Calculated properties

Crystal; Theory; Remark; ETS − EIS, with the adsorbed reactant as initial state [eV]
CNH* → NH* + C* on Ru(10-15); optB88-vdW//rev-vdW-DF2; the same calculation in rev-vdW-DF2 missed its lab check; 1.10